First-principles data

1. Ge, hydrogen interstitial, at the measured lattice, charge 0, spin 1/2, about D3d symmetry, nucleus: Ge with 4 Ge at 2.45 Å, 9.24 Å from the atom with the most spin, mean of 6 alike: PBEsol on HSE06 geometries (remark: this charge is never the stable one; probably depends on the cell's size; the isotropic part lacks core polarization) isotropic component of the germanium-73 hyperfine tensor -6.76 MHz, ⁷³Ge anisotropic hf coupling A_aniso (A∥ = A_iso + 2A_aniso) -0.02 MHz